## HI adsorbed on Rh(111) precovered with 3.0 CH2CHCH2 per nm², 1.01 nm² cell
RPBE//rev-vdW-DF2 results
remark: the same calculation in rev-vdW-DF2 missed its lab check on clean surfaces; an adsorbed state may be short-lived
adsorption energy (negative values indicate binding): 0.32 eV
ΔΔE_ads vs. clean surface (positive = weaker binding): 0.47 eV